DFT results

We ran DFT (r2SCAN) on Sc2Cu3YS6 (P2/m, monoclinic) and found that its shear modulus is 40 GPa and its Young's modulus is 102 GPa. We ran DFT (r2SCAN) on GaZr2C (P63/mmc, hexagonal) and found that its shear modulus is 95 GPa and its Young's modulus is 231 GPa. We ran DFT (r2SCAN) on MgBaSiS4 (Ama2, orthorhombic) and found that its shear modulus is 19 GPa and its Young's modulus is 49 GPa. When MnSrO3 (Pm-3m, cubic) is calculated with DFT (r2SCAN), the shear modulus is 127 GPa and the Young's modulus is 313 GPa. We ran DFT (r2SCAN) on Al6Ga4Sr7Ge36 (P23, cubic) and found that its shear modulus is 37 GPa and its Young's modulus is 92 GPa. We ran r2SCAN+rVV10 on Cs2S2O6 (P63mc) and found that its shear modulus is 10 GPa and its Young's modulus is 26 GPa. As measured, Cs2S2O6 (hexagonal) has a shear modulus of 7.66 GPa (293 K, Hill average of single-crystal constants, optical). When MoVO5F (P21, monoclinic) is calculated with DFT (r2SCAN), the shear modulus is 31 GPa and the Young's modulus is 71 GPa. We ran DFT (r2SCAN) on AlInBeS4 (I-4, tetragonal) and found that its shear modulus is 31 GPa and its Young's modulus is 78 GPa. When V3AlKO8 (Cm, monoclinic) is calculated with r2SCAN+U, the shear modulus is 66 GPa and the Young's modulus is 175 GPa. We ran r2SCAN+rVV10 on LiC6 (P6/mmm, hexagonal) and found that its shear modulus is 130 GPa and its Young's modulus is 310 GPa. When Al2Ba3Sb4 (Pnnm, orthorhombic) is calculated with DFT (r2SCAN), the shear modulus is 18 GPa and the Young's modulus is 45 GPa. We ran DFT (r2SCAN) on Zn4TeO7 (F-43m, cubic) and found that its shear modulus is 35 GPa and its Young's modulus is 98 GPa.